* unsupported 6-cation-layer (010) slab cleaved from ferroelectric o-Hf0.5Zr0.5O2 (Pca21), polar axis: c, ordering: alternate Hf/Zr planes, surface substitution: O → NH, count on each face: 1 per 27 Å² cell: r²SCAN+rVV10 (remark: not checked against measurements; sensitive to the arrangement of H) interlayer relaxation between cation layers 1 and 2 relative to the bulk (numbered from the surface with the higher vacuum level) 7.8 %, interlayer relaxation between cation layers 2 and 3 relative to the bulk (numbered from the surface with the higher vacuum level) -0.3 %, interlayer relaxation between cation layers 3 and 4 relative to the bulk (numbered from the surface with the higher vacuum level) 0.2 %, interlayer relaxation between cation layers 4 and 5 relative to the bulk (numbered from the surface with the higher vacuum level) -0.3 %, interlayer relaxation between cation layers 5 and 6 relative to the bulk (numbered from the surface with the higher vacuum level) 8.0 %
* slab model of the monoclinic HfO2 (001) surface (P21/c, free-standing, 6 cation layers), double-sided HCl adsorption, 2 per side per 26 Å² cell: r²SCAN+rVV10 (remark: not checked against measurements) cation interlayer relaxation Δd_1,2 vs. bulk (counted from the surface inward, top and bottom averaged) 1.4 %, cation interlayer relaxation Δd_2,3 vs. bulk (counted from the surface inward, top and bottom averaged) 0.9 %, cation interlayer relaxation Δd_3,4 vs. bulk (counted from the surface inward, top and bottom averaged) 0.9 %
* unsupported 4-cation-layer (001) slab cleaved from ferroelectric o-ZrO2 (Pca21), c as polar axis, positive polar surface functionalized with OH⁻ and negative one with H⁺, areal density 1 per 27 Å² each: r²SCAN+rVV10 (remark: not checked against measurements) (d_1,2 − d_bulk)/d_bulk for cation planes numbered from the +P face -4.1 %, (d_2,3 − d_bulk)/d_bulk for cation planes numbered from the +P face 0.1 %, (d_3,4 − d_bulk)/d_bulk for cation planes numbered from the +P face -1.8 %
* a free-standing (001) film of 6 cation layers cut from brookite (Pbca) TiO2, indexed on a 9.2 × 5.4 × 5.1 Å cell, with 3 H2O taken up on each face per 50 Å² cell: r²SCAN+rVV10 (remark: not checked against measurements) cation interlayer relaxation Δd_1,2 vs. bulk (counted from the surface inward, top and bottom averaged) 0.0 %, cation interlayer relaxation Δd_2,3 vs. bulk (counted from the surface inward, top and bottom averaged) 0.1 %, cation interlayer relaxation Δd_3,4 vs. bulk (counted from the surface inward, top and bottom averaged) -0.3 %
* 2-cation-layer free-standing (001) slab of C2/m θ-Al2O3, Miller indices referred to a 11.8 × 2.9 × 5.6 Å cell, clean surface: r²SCAN+rVV10 (remark: this method missed its lab check; the film left that phase as it relaxed, and what it became depends on the search) cation interlayer relaxation Δd_1,2 vs. bulk (counted from the surface inward, top and bottom averaged) 8.9 %